Simulation summary

At the DFT-PBEsol level, MgZn6Ga2 (Immm) (remark: without LO-TO splitting) shows a highest phonon wavenumber at q = 0 (without LO–TO splitting) of 232 1/cm.
At the BEEF-vdW level, the (001) surface of YAsTe (Pnma) (8.0 Å film) shows a work function Φ of 5.01 eV.
At the HSE12s level, the Ga$_{Al}$ defect (site 2 of 2) in Ag$_3$CuAl$_2$ (#156) (site fraction 1/8) shows an average DOS within approximately ±0.4 eV of the Fermi level of 0.246 states/eV per atom.
At the r²SCAN+rVV10 level, Mn$_3$Ru$_2$CoAs$_3$ (0 1 0) (#38) (film thickness 22.0 Å) shows a magnetization M of 1.43 μ_B/atom.